Simulation summary

1. MgBeTe2 (I-42d): r²SCAN+rVV10 cell volume per atom 27.4 Å³/atom